Simulation summary

Task: estimate the r2SCAN result for the (11-20) facet of Nb-Cu-Al compound Nb2CuAl3 in R-3m, #166.
Answer: specific surface energy 2.29 J m⁻²

Task: estimate the r2SCAN result for the (100) facet of La-Rh-Au compound La2RhAu in P21/m, #11.
Answer: specific surface energy 0.75 J m⁻²

Task: estimate the r2SCAN result for the (211) surface of cubic SrSnO3 in Pm-3m.
Answer: specific surface energy 1.47 J m⁻²

Task: estimate the r2SCAN result for the (332) facet of lanthanum sulfide (La4S3) in I-43d, #220.
Answer: specific surface energy 0.94 J m⁻²

Q: What does r2SCAN give for the (0001) facet of nickel indium germanide (Ni3InGe2) in P6/mmm, #191 (spin-unpolarized)?
A: The specific surface energy is 1.30 J m⁻².

Task: estimate the r2SCAN result for the (100) facet of calcium nickel silicide (CaNi5Si2) in I4/mmm, #139 (spin-unpolarized).
Answer: specific surface energy 1.33 J m⁻²

Task: estimate the r2SCAN result for a (011)-oriented Ti3SiN surface in Cmcm, #63.
Answer: specific surface energy 2.40 J m⁻²

Q: What does r2SCAN give for the (010) surface of HfCoAl2 in Cmcm (no spin)?
A: The specific surface energy is 2.14 J m⁻².

Q: What does r2SCAN give for a (01-18)-oriented CdZnSeS surface in R3m, #160?
A: The specific surface energy is 0.45 J m⁻².

Q: What does r2SCAN give for the (103) facet of Sc-Pd-Al compound Sc2PdAl in P4/mmm, #123?
A: The specific surface energy is 1.46 J m⁻².

Q: What does r2SCAN give for the (0001) facet of yttrium cobalt oxide (Y3CoO6) in R-3, #148 (spin-unpolarized)?
A: The specific surface energy is 1.48 J m⁻².

Task: estimate the r2SCAN result for the (151) facet of Nb-Sn compound Nb5Sn in Cmmm, #65.
Answer: specific surface energy 2.11 J m⁻²

Q: What does r2SCAN+D4 give for a (0001)-oriented Bi3AsTe6 surface in R3m, #160?
A: The specific surface energy is 0.13 J m⁻².

Q: What does r2SCAN give for the (110) facet of palladium selenide (Pd5Se4) in I4/m, #87?
A: The specific surface energy is 0.32 J m⁻².

Q: What does r2SCAN give for the (110) facet of potassium silver phosphide (K2AgP) in Cmcm, #63?
A: The specific surface energy is 0.39 J m⁻².

Q: What does r2SCAN give for the (201) surface of Ta5Mn3 in P-4m2?
A: The specific surface energy is 2.54 J m⁻².